Simulation summary

At the r2SCAN level, LiErO2 in I41/amd, no. 141 (remark: 4f levels left out) shows a calculated direct band gap of 5.06 eV.
According to HSE06, CuInTeS in Cc, no. 9 has a calculated direct band gap of 1.09 eV, a calculated band gap with SOC of 0.98 eV and a calculated smallest same-k valence-to-conduction gap with SOC of 0.99 eV.